Calculated properties

trigonal B2 Ca7 (P31m) | r2SCAN meta-GGA | heat of formation 0.0 eV atom⁻¹
CdCr2Te4 (Fd-3m) | r2SCAN+rVV10 | heat of formation -0.5 eV atom⁻¹